{"formula": "TaNi14Ga", "sg": "P4/mmm", "case": "neutral Ni vacancy (site 2 of 5), 32-atom cell", "xc": "PBEsol", "density of electronic states g(E) within roughly 0.4 eV on either side of the Fermi level [states/eV per atom]": 1.260, "spin polarization P close to the Fermi level [%]": -39.02, "total magnetization of the cell [μB]": 9.556, "largest local magnetic moment (spin contribution) [μB]": 0.684}
{"formula": "Co7PdSi2Ge2", "sg": "Pm, monoclinic", "case": "point defect V_{Ge}^{0} (site 2 of 2), 24-atom host supercell", "xc": "HSE06", "remark": "doubtful: the cells may be in different spin or electronic states, so their differences needn't come from the stated change", "density of electronic states g(E) within roughly 0.4 eV on either side of the Fermi level [states/eV per atom]": 0.215, "spin polarization P close to the Fermi level [%]": 5.61, "total magnetization of the cell [μB]": 20.46, "largest local magnetic moment (spin contribution) [μB]": 1.926}
{"formula": "WNbS2Te2", "case": "point defect S_{Te}^{0} (next to 2 Nb and 1 W) in a sheet, 36-atom host supercell", "xc": "HSE06", "density of electronic states g(E) within roughly 0.4 eV on either side of the Fermi level [states/eV per atom]": 0.328}
{"formula": "TaWSe2Te2", "sg": "P3m1", "xc": "r2SCAN", "density of electronic states g(E) within roughly 0.4 eV on either side of the Fermi level [states/eV per atom]": 0.392}
{"formula": "Nb3TiC2N2", "sg": "I4/mmm, tetragonal", "case": "point defect N_{i}^{0}, 32-atom host supercell", "xc": "r²SCAN+D3(BJ)-ATM+SOC", "density of electronic states g(E) within roughly 0.4 eV on either side of the Fermi level [states/eV per atom]": 0.360}
{"formula": "Al3Ir", "sg": "P6_3/mmc, hexagonal", "case": "point defect Cd_{Ir}, x_Cd = 25%", "xc": "LDA", "remark": "doubtful: the cells may differ in a second way, such as a distortion that only some of them made, so their differences needn't come from the stated change", "density of electronic states g(E) within roughly 0.4 eV on either side of the Fermi level [states/eV per atom]": 0.279}
{"formula": "δ-SnAu", "sg": "P6_3/mmc, hexagonal", "case": "point defect Pd_{Sn}, x_Pd = 12.5%", "xc": "PBEsol", "density of electronic states g(E) within roughly 0.4 eV on either side of the Fermi level [states/eV per atom]": 0.390}
{"formula": "PdW15", "sg": "R-3m", "case": "far pair", "xc": "r²SCAN+SOC", "density of electronic states g(E) within roughly 0.4 eV on either side of the Fermi level [states/eV per atom]": 0.510}
{"formula": "Mg4SrGe3", "sg": "P4/mmm, tetragonal", "case": "point defect Ba_{Sr}, 1 in every 4 substituted", "xc": "optB88-vdW", "density of electronic states g(E) within roughly 0.4 eV on either side of the Fermi level [states/eV per atom]": 0.154}
{"formula": "Pt5MoV4", "sg": "P4/mmm, tetragonal", "case": "point defect Au_{Pt} (site 2 of 3), x_Au = 10%", "xc": "r²SCAN+SOC", "density of electronic states g(E) within roughly 0.4 eV on either side of the Fermi level [states/eV per atom]": 0.759}
{"formula": "HfNbTi2O8", "sg": "Pmm2", "case": "F substituting for O (site 8 of 8), 1 in 16", "xc": "HISS", "density of electronic states g(E) within roughly 0.4 eV on either side of the Fermi level [states/eV per atom]": 0.109}
{"formula": "Au8TaSc", "sg": "P4/m, tetragonal", "xc": "HISS+SOC", "density of electronic states g(E) within roughly 0.4 eV on either side of the Fermi level [states/eV per atom]": 0.240, "TaAu4–ScAu4 mixing energy (I4/m endmembers as reference) [meV atom⁻¹]": -33.12}
{"formula": "NiPdMg2", "sg": "P4/mmm, tetragonal", "case": "point defect Al_{Mg}, 1 in every 16 substituted", "xc": "WC", "density of electronic states g(E) within roughly 0.4 eV on either side of the Fermi level [states/eV per atom]": 0.399}
{"formula": "W3TaS5Se3", "sg": "P3m1, trigonal", "case": "point defect V_{W}^{0} (site 1 of 3), 36-atom host supercell", "xc": "r²SCAN+D3(BJ)", "density of electronic states g(E) within roughly 0.4 eV on either side of the Fermi level [states/eV per atom]": 0.320}
{"formula": "ZrHf3N3", "sg": "R3m, rhombohedral", "case": "point defect C_{N} (site 3 of 3), 1 in every 12 substituted", "xc": "r²SCAN+rVV10", "density of electronic states g(E) within roughly 0.4 eV on either side of the Fermi level [states/eV per atom]": 0.420}
{"formula": "Ti2In5", "sg": "P4/mbm", "case": "Hf substituting for Ti, 1 in 8", "xc": "HSE03", "density of electronic states g(E) within roughly 0.4 eV on either side of the Fermi level [states/eV per atom]": 0.532}
{"formula": "AlCo2Zr2", "sg": "Immm, orthorhombic", "case": "point defect B_{i}^{0}, 30-atom host supercell", "xc": "BEEF-vdW", "density of electronic states g(E) within roughly 0.4 eV on either side of the Fermi level [states/eV per atom]": 0.857}
{"formula": "Ni4YP2", "sg": "P4_2/mnm, tetragonal", "xc": "r2SCAN", "density of electronic states g(E) within roughly 0.4 eV on either side of the Fermi level [states/eV per atom]": 0.694}
{"formula": "MoTiSeTe3", "sg": "P-1, triclinic", "xc": "r²SCAN+rVV10", "density of electronic states g(E) within roughly 0.4 eV on either side of the Fermi level [states/eV per atom]": 0.586}
{"formula": "Mg2RuCoSb2", "sg": "C2/c", "case": "Al substituting for Co, 1 in 4", "xc": "BEEF-vdW", "density of electronic states g(E) within roughly 0.4 eV on either side of the Fermi level [states/eV per atom]": 0.537, "spin polarization P close to the Fermi level [%]": -1.81, "total magnetization of the cell [μB]": 1.654, "largest local magnetic moment (spin contribution) [μB]": 0.787}
{"formula": "In12MgCa3", "sg": "P4/mmm, tetragonal", "case": "point defect V_{Ca}^{0} (site 1 of 2), 32-atom host supercell", "xc": "LDA", "density of electronic states g(E) within roughly 0.4 eV on either side of the Fermi level [states/eV per atom]": 0.513}
{"formula": "CuPt8Y3", "sg": "Cm, monoclinic", "case": "point defect Cu_{Pt}^{0} (site 1 of 4), 36-atom host supercell", "xc": "PBEsol", "density of electronic states g(E) within roughly 0.4 eV on either side of the Fermi level [states/eV per atom]": 0.564}
{"formula": "Pt3Si", "sg": "Pnma, orthorhombic", "case": "point defect Zn_{Pt} (site 2 of 2), 1 in every 24 substituted", "xc": "HSE12s", "density of electronic states g(E) within roughly 0.4 eV on either side of the Fermi level [states/eV per atom]": 0.242}
{"formula": "Hf2TaMoSi2", "sg": "Pmn21", "xc": "r2SCAN", "density of electronic states g(E) within roughly 0.4 eV on either side of the Fermi level [states/eV per atom]": 0.260}